First-principles data

amorphous InGaZnO4 of low density (5.53 g/cm³), O atom (bonded to 1 In and 2 Ga; 3.89 Å from the defect) at an O vacancy holding one H (charge +1; as H on metal; the missing O was bonded to 3 In and 1 Zn; nearest metals In at 1.8 Å, In at 2.5 Å, In at 2.8 Å, In at 2.9 Å and Zn at 3.0 Å) by HSE06 on r²SCAN geometries (remark: such values missed their lab check; a learned potential made the glass) → quadrupole coupling C_Q of ¹⁷O 6.43 MHz